At the HSE06 level, a neutral Li interstitial in Ag2TcI6 [R-3] (36-atom cell, from the pure elements) (remark: doubtful: it includes the strain energy of another functional's geometry) shows a defect formation energy of -2.56 eV.
At the HSE06 level, the (100) Y2Pt2Bi surface [P4/mbm, no. 127] (11.8 Å thick film) (remark: doubtful: it includes the strain energy of another functional's geometry) shows a surface energy per unit area of 1.22 J/m^2.
According to r2SCAN+rVV10, a neutral Ge-on-Se antisite (3-fold site) in Pd4GeSe8 [I-4m2] (26-atom cell) has a mean density of states in a window of roughly ±0.4 eV centred on EF of 0.459 states/eV per atom.
At the HSE06+D3(BJ) level, the neutral O vacancy (VO) (next to 1 Cd, 1 Mg and 2 Sn) in MgCdSn4O6 [Cm, no. 8] (36-atom supercell, referenced to the pure elements) (remark: doubtful: it includes the strain energy of another functional's geometry) shows a defect formation energy of 4.12 eV.
According to LAK, Ni substituting for Cu in CuGa5 [I4/mcm] (1 in 4) (remark: doubtful: it includes the strain energy of another functional's geometry) has an energy of substitution of -1.01 eV.
According to r2SCAN, the (100) Mo5Ag surface [C2/m, no. 12] (7.7 Å thick film) has a surface energy per unit area of 2.66 J/m^2.
At the HSE06 level, the (010) BaN6 surface [P21/m, no. 11] (4.3 Å thick film) shows a computed Eg of 4.78 eV.
According to AM05, ZrRhCuSi2 [F222] has a mean density of states in a window of roughly ±0.4 eV centred on EF of 0.491 states/eV per atom.
According to r2SCAN, the (10-10) CoPtF6 surface [R-3, no. 148] (4.3 Å thick film) has a workfunction of 7.76 eV.
According to vdW-DF2, Bi substituting for As in La2Pt3As [Fmmm] (1 in 6) (remark: doubtful: it includes the strain energy of another functional's geometry) has an energy of substitution of 1.22 eV.
At the PBEsol level, the neutral Se vacancy (VSe) in Ca2Mn2O2SSe [P1, no. 1] (32-atom supercell, referenced to the pure elements) (remark: doubtful: it relaxed to a cell whose proportions differ from the given one's by over 8%) shows a defect formation energy of 3.70 eV.
At the HSE06 level, Co substituting for Pd (6-fold site) in Pd2TlSe3 [P-3m1] (1 in 12) (remark: doubtful: it includes the strain energy of another functional's geometry) shows an energy of substitution of 0.33 eV.
At the PBEsol level, Sr5Au4Ge [P4/mmm, no. 123] shows a mean density of states in a window of roughly ±0.2 eV centred on EF of 0.637 states/eV per atom.
According to HISS, an atomically thin sheet of La2GeI2 [R-3m, no. 166] (thickness 1 layer) has an electron effective mass m* of 0.27 m_0.
At the r2SCAN level, PtPdTe4 [C2/m, no. 12] shows a unit-cell parameter a of 22.54 Å, a b lattice parameter of 4.057 Å, a length of lattice vector c of 7.035 Å, a mass per unit volume of 8.816 g cm⁻³, an average nearest-neighbor distance ⟨dNN⟩ of 2.706 Å and a lattice angle β of the conventional cell of 108.0 degrees.
According to r2SCAN, the (010) surface of TiW2NbO8 [Imm2] (6.9 Å film) has an average nearest-neighbor distance ⟨dNN⟩ of 1.918 Å, a height difference between the highest and lowest nuclei in the film of 7.069 Å and a shortest interatomic contact of 1.805 Å.
At the r2SCAN+rVV10 level, IrPt3Ni3 [R-3] shows a magnetization M of 0.61 Bohr magnetons per atom.
At the PBEsol level, Ti on the Cu site (TiCu) in stannite Cu2CdSiTe4 [I-42m, no. 121] (1 out of 8) (remark: doubtful: the moment doesn't fit the electron count, so bands are partly filled on this k-mesh) shows a total magnetization of the cell of 1.518 Bohr magnetons and a largest on-site spin moment of 1.151 Bohr magnetons.
According to HSE12, Mg2ZnBN3 [P63/mmc, no. 194] has a computed largest spacing between adjacent energy levels near the Fermi level of 2.448 eV and a computed HOMO-LUMO energy gap ΔEHL of 2.448 eV.
According to LDA, the (100) surface of Au2Ag3Zn6 [C2/m] (12.5 Å film) has a mean density of states in a window of roughly ±0.2 eV centred on EF of 0.294 states/eV per atom.
According to HSE06, a neutral Ge vacancy (site 1 of 3) in SnGe5Te6 [Pm] (24-atom cell) has a computed largest spacing between adjacent energy levels near the Fermi level of 0.665 eV and a computed HOMO-LUMO energy gap ΔEHL of 0.000 eV.
According to LDA, Ga2Al4P5Se [Cm, no. 8] (closely spaced impurity pair) (remark: doubtful: it includes the strain energy of another functional's geometry) has a pair association energy (negative favors association) of 0.170 eV.
At the LDA level, As on the Ge site (AsGe) in BaRh2Ge2 [I4/mmm, no. 139] (doped with 25% arsenic) shows a mean density of states in a window of roughly ±0.4 eV centred on EF of 0.447 states/eV per atom.
According to PBEsol, TaRuCu2Pt2 [Imm2, no. 44] has a volume per atom of 14.2 Å3/atom.
At the mBEEF level, the (100) ordered AlP0.4Sb0.6 surface [I-4m2, no. 119] (6.2 Å thick film) shows an ionization potential (IP) of 5.20 eV.
At the LDA level, P on the O site (PO) (6-fold site) in Ca6SnO8 [Fm-3m, no. 225] (1 out of 16) (remark: doubtful: it includes the strain energy of another functional's geometry) shows an energy of substitution of 8.79 eV.
At the PET-OMAD-S (machine-learned potential) level, K3Sb2 [C2/c, no. 15] shows a bulk modulus of 15 GPa.
According to PBEsol, Ca2CoTeO6 [P21/c, no. 14] has a frequency of the lowest Γ-point optical mode (negative values denote imaginary frequencies) of 98.39 cm⁻¹.
At the r2SCAN level, Sb on the Si site (SbSi) (8-fold site) in Ru5Si3 [Pbam, no. 55] (1 out of 12) shows a unit-cell parameter a of 5.291 Å, a b lattice parameter of 9.880 Å, a length of lattice vector c of 4.035 Å, a mean dopant–neighbour distance over the 8 closest atoms of 2.566 Å and an atomic volume change ΔΩ/Ω0 of 2.530 %.
According to r2SCAN, a neutral N vacancy (site 4 of 4) in Zr7TiN8 [P4/mmm] (32-atom cell) has a mean density of states in a window of roughly ±0.4 eV centred on EF of 0.372 states/eV per atom.
At the HSE12s level, the (001) surface of Ba2TaN3 [C2/c] (6.6 Å film) (remark: doubtful: it includes the strain energy of another functional's geometry) shows a surface energy per unit area of 0.71 J/m^2.
At the MS-PBEl level, the (100) HgTl4S2 surface [P-1, no. 2] (15.5 Å thick film) shows an electron affinity of 3.04 eV.